First-principles data

formula  symmetry  theory  result
NaTaSe2  P-6m2, no. 187  DFT-r2SCAN  energy above competing phases 14 meV/atom
Pb4HgS5  C2/m, no. 12  r2SCAN+rVV10  energy of formation -0.57 eV/atom